Calculated properties

We ran GGA-PBE on a (010) slab of AgAlSSe in Cc (12.2 Å slab) and found that its ionization potential is 5.82 eV.